DFT results

r²SCAN+rVV10 run on bare Co(0001) surface, surface Co atom (bonded to 9 Co, and to Cl of the adsorbate; 0.1 Å above the adsorbate-free surface's top heavy atom; one of 2 alike) beside the adsorbed product of the step BCl3 → BCl2* + Cl*, θ = 1.19 nm⁻² (remark: the product may have lower forms) finished: shortest Co-Co bond distance = 2.42 Å, upper end of the Co–Co bond-length range = 2.53 Å, distance from surface Co to the bonded Cl atom of the adsorbate = 2.32 Å